[LC-ωPBE] EuGa2Se4 (Fddd), on the r2SCAN+rVV10 structure: calculated bandgap energy = 7.0 eV
[HSEsol] orthorhombic InO4V: calculated direct band gap = 4.88 eV
[revTPSS] MnPd (Pm-3m, cubic): formation energy per atom = -0.3 eV/atom
[G₀W₀@PBE] AuI3Rb (C2/m, monoclinic), based on the r²SCAN-rVV10 crystal structure: calculated direct band gap = 1.00 eV
[r2SCAN0] Au2Y (I4/mmm, tetragonal): atomic volume = 21 Å^3/atom
[optB86b-vdW] ClO8Pb2Se2V (P21, monoclinic): calculated bandgap energy = 1.4 eV [observed: ClO8Pb2Se2V (monoclinic): band gap 2.41 eV]
[LC-ωPBE] FeSi-type OsSi (P213, cubic), r²SCAN-relaxed geometry: calculated direct band gap = 5.77 eV [observed: band gap 0.34 eV (cubic)]
[DFT-HSE06] LiI (Fm-3m): formation energy per atom = -1.3 eV/atom [observed: formation enthalpy -271 kJ/mol (cubic)]
[vdW-DF3-opt2] CdP2Si chalcopyrite: atomic volume = 21 Å^3/atom
[BLYP] chalcopyrite CuGaS2: highest zone-center phonon frequency with LO-TO splitting = 340 1/cm
[MS2] B2CNi2Y (I4/mmm, tetragonal): magnetization M = 0.0 μB per atom
[DFT-r2SCAN] scheelite-type CaO4W (remark: of the electrons alone, at long wavelengths): linear birefringence = 0.0113 [observed: size of the birefringence 0.016 (scheelite, single crystal, at 589 nm)]